Simulation summary

Crystal & System & Theory & Remark & Electronic adsorption energy ΔE_ads, exothermic negative [eV] \\
\hline
benzotriazole adsorbed on Co(0001), with a full layer of H in fcc hollows & coverage 1.19 per nm², intact & vdW-DF2 & not checked against measurements & -0.60 \\